Computed values

TaZrAs (space group #62)
functional: r²SCAN
interband ε2 (0.5 eV): 66
interband ε2 (0.75 eV): 45
interband ε2 (1 eV): 35
interband ε2 (1.25 eV): 28
interband ε2 (1.5 eV): 25
interband ε2 (2 eV): 23

Co2BaB2 (space group #139)
functional: r²SCAN
nearest neighbours (Co–B): 1.95 Å
nearest neighbours (Ba–B): 3.32 Å

C14H13N3O4S (space group P-1)
functional: r2SCAN with spin–orbit coupling
valence spin splitting: 0.00 meV
valence spin splitting coefficient α: 0.00 eV Å
conduction spin splitting: 0.00 meV
conduction spin splitting coefficient α: 0.00 eV Å

LiCm(CN2)2 (space group #11)
functional: r²SCAN
electron effective mass: 7.60 electron masses

YZnAsO (space group R-3m)
functional: r²SCAN
field gradient Vzz (As): 4.19 ×10²¹ V/m²
field gradient's asymmetry (As): 0.00
quadrupole coupling size (As): 31.5 MHz
highest NQR line (As): 15.7 MHz
field gradient Vzz (O): -2.26 ×10²¹ V/m²
field gradient's asymmetry (O): 0.00

CuLi6Cl8 (space group #139)
functional: r²SCAN
electron mass (in the ab plane): 4.5 m_e
electron mass (along c): 12 m_e

KVPO4·H2O (space group #31)
functional: r2SCAN+U
electron effective mass: 0.49 electron masses

SrCa3Rh8 (space group R3m)
functional: r²SCAN
magnetisation: 0.11 T
spin polarisation at Fermi level: -35 %

EuInCl3 (space group Cmcm)
functional: r2SCAN+rVV10
energy above hull: 84 meV/atom
cohesive energy: 3.84 eV/atom
density: 4.20 g/cm³

Sn2Mg2Ca (space group #139)
functional: r²SCAN
states at Fermi level with spin-orbit coupling: 0.30 per eV per atom

SnAg2Ca3 (space group #164), recoil-free γ-ray resonance absorption by tin-119
functional: r²SCAN
isomer shift against CaSnO3 or SnO2 (Sn): 1.96 mm/s
quadrupole splitting (Sn): 0.02 mm/s

MnGeS4 (space group #12)
functional: r2SCAN+rVV10
elastic constant (C44): 50.2 GPa
elastic constant (C55): 29.6 GPa
elastic constant (C66): 22.1 GPa
elastic constant (C15): -9.7 GPa
elastic constant (C25): -11.2 GPa
elastic constant (C35): -43.8 GPa

YAg4In (space group F-43m)
functional: r²SCAN
reflectance (450 nm): 72 %
reflectance (550 nm): 76 %
reflectance (633 nm): 76 %
reflectance (650 nm): 75 %

RbTlCuCl5 (space group C2/c)
functional: r2SCAN+U+rVV10
field gradient Vzz (Cu): -0.63 ×10²¹ V/m²
field gradient's asymmetry (Cu): 0.38
quadrupole coupling size (Cu): 3.36 MHz
highest NQR line (Cu): 1.72 MHz

InAu14Cu (space group #38)
functional: r²SCAN
plasma frequency: 6.93 eV
rms Fermi velocity: 10.6 ×10⁵ m/s
resistivity times mean free path: 11.5 ×10⁻¹⁶ Ω m²
lowest plasma frequency: 6.70 eV
highest plasma frequency: 7.21 eV
resistivity times mean free path along best axis: 10.8 ×10⁻¹⁶ Ω m²

Sn3AlPd4Sr2 (space group #115)
functional: r²SCAN
interband ε2 (3 eV): 5.1
interband ε2 (5 eV): 5.9